Computed values

[DFT (PBEsol)] Ba5Ge2Bi [I4/mcm, no. 140], neutral Ge_i center, 32-atom simulation cell, with respect to the elemental phases: energy of formation = 0.11 eV
[r2SCAN meta-GGA] RuCo4Ni2 [I4mm], neutral Co vacancy (next to 4 Co, 4 Ni and 4 Ru), 35-atom cell, from the pure elements: energy of formation = 1.69 eV
[DFT (PBEsol)] La3Rh2In3 [P31m, no. 157], neutral La_In center, 24-atom simulation cell, with respect to the elemental phases: energy of formation = 0.63 eV
[r2SCAN meta-GGA] Cd8SSeTe6 [Cm], neutral Cd vacancy (site 2 of 8), 32-atom cell, from the pure elements: energy of formation = 3.23 eV
[MACE-MPA-0 (machine-learned potential)] TiTaW2 [P-3m1, no. 164], neutral V_W center (next to 4 Ta, 3 Ti and 1 W), 36-atom simulation cell, with respect to the elemental phases: energy of formation = 2.93 eV
[TPSS] YPdGa2Al4 [P4/mmm, no. 123], neutral Y_i center, 32-atom simulation cell, with respect to the elemental phases (remark: doubtful: it includes the strain energy of another functional's geometry): energy of formation = 2.26 eV
[r2SCAN meta-GGA] Sr2Au3Ga4Bi [P-4m2], neutral Ga vacancy (site 1 of 3), 30-atom cell, from the pure elements: energy of formation = 1.30 eV
[r2SCAN meta-GGA] La2PdZnO6 [R-3, no. 148], neutral V_La center, 30-atom simulation cell, with respect to the elemental phases: energy of formation = 12.98 eV
[DFT (PBEsol)] RaSrBr4 [R-3m], neutral Br vacancy (4-fold site), 24-atom cell, from the pure elements: energy of formation = 4.10 eV
[PBEsol+D3(BJ)] AuCu3 [P63/mmc], neutral Au vacancy, 24-atom cell, Au-rich (remark: doubtful: it includes the strain energy of another functional's geometry): energy of formation = 2.44 eV
[r2SCAN+D3(BJ)] WMo3S7Se [Cm, no. 8], neutral Se_S center (site 7 of 7), 24-atom simulation cell, with respect to the elemental phases: energy of formation = 0.52 eV
[r2SCAN meta-GGA] In3GaP4 [I2_12_12_1, no. 24], neutral P_In center (site 2 of 3), 32-atom simulation cell, with respect to the elemental phases (remark: doubtful: it includes the strain energy of another functional's geometry): energy of formation = 2.83 eV
[WC] SrMgAgZn [R3m, no. 160], neutral Mg_Ag center, 32-atom simulation cell, with respect to the elemental phases (remark: doubtful: it includes the strain energy of another functional's geometry): energy of formation = 0.60 eV
[r2SCAN+D3(BJ)] ZrNbTe4 [C2/m, no. 12], neutral V_Zr center, 36-atom simulation cell, with respect to the elemental phases: energy of formation = 4.01 eV
[DFT (PBEsol)] Cd4ZnSe4Te [Cm, no. 8], neutral V_Se center (site 2 of 4), 30-atom simulation cell, with respect to the elemental phases: energy of formation = 2.61 eV
[BEEF-vdW] Sc2ZrIr9 [P4/mmm, no. 123], neutral V_Ir center (site 3 of 4), 24-atom simulation cell, with respect to the elemental phases (remark: doubtful: it includes the strain energy of another functional's geometry): energy of formation = 2.22 eV